First-principles data

| Compound | Symmetry | System | Theory | Remark | Result |
|---|---|---|---|---|---|
| Mg4Zn2As2Te3 | P63/mmc | neutral Te vacancy | r2SCAN+rVV10 | - | change in total cell magnetization due to one vacancy 0.00 μ_B |
| Cr4O5F2 | C2/c, no. 15 | - | r2SCAN+U+rVV10 | - | maximum local moment m_max 2.36 μ_B; magnetic polarization J 0.00 T; energy change from FM to the most stable non-FM ordering -61.3 meV per magnetic atom |
| Ge16HF31 | P1, no. 1 | - | r2SCAN+D4 | - | calculated E_gap 3.95 eV |
| HfNb4C3NH | Cm, no. 8 | - | PBEsol | - | G-modulus 175 GPa; Young's modulus (Y) 432 GPa |
| CmBO3 | R-3c, no. 167 | - | r2SCAN | - | E_f -3.15 eV atom⁻¹ |
| Sr2NiWO6 | I4/m, no. 87 | - | r2SCAN | - | net magnetic moment μ 0.00 μ_B/atom |
| Zn3BeS4 | R3m, no. 160 | - | DD-r2SCANH with spin-orbit coupling | - | bandgap difference (lowest direct − fundamental, DD-r2SCANH) 0.00 eV |
| Li8PbHg4Sn3Te16 | P-4m2 | - | r2SCAN+rVV10 | - | G-modulus 11 GPa; Young's modulus (Y) 28 GPa |
| Si39C41 | P-4, no. 81 | - | HSE06 | - | calculated E_gap 2.20 eV |
| ordered SnTe0.5Se1.5 | R-3m, no. 166 | - | HSE06 | - | calculated smallest direct gap 0.22 eV; calculated electronic band gap E_g with SOC included 0.14 eV |
| Cu6MgO8 | Fm-3m, no. 225 | - | r2SCAN | the magnetic order is undecided | maximum local moment m_max 0.46 μ_B; magnetic polarization J 0.13 T; magnitude of the spin polarisation P at the Fermi energy 64 %; energy change from FM to the most stable non-FM ordering -12 meV per magnetic atom |
| MgSn3 | P3m1 | - | r2SCAN | - | E_f -0.01 eV atom⁻¹ |